DFT results

According to r2SCAN+rVV10, perovskite CaTiO3 with 1 Zn_Ti and 2 Nb_Ti substitutions in 8 formula units (energetically preferred among sampled configurations, mechanically free, P1 structure) (remark: not checked against measurements) has an average length of the bonds to calcium of 2.451 Å, a shortest Ca bond length of 2.274 Å, an effective CN of Ca atoms of 7.3, a largest deviation of Ca from its ideal lattice site of 0.33 Å, an average length of the bonds to titanium of 1.955 Å and a shortest Ti bond length of 1.848 Å.
According to r2SCAN+rVV10, a (111) CaTiO3/CaHfO3 perovskite SL (sublayers of 1 and 1 cation planes, respectively, stress-free P21/c structure) (remark: not checked against measurements) has an average length of the bonds to calcium of 2.452 Å, a shortest Ca bond length of 2.323 Å, an effective CN of Ca atoms of 7, a largest deviation of Ca from its ideal lattice site of 0.28 Å, an average length of the bonds to hafnium of 2.069 Å and a shortest Hf bond length of 2.067 Å.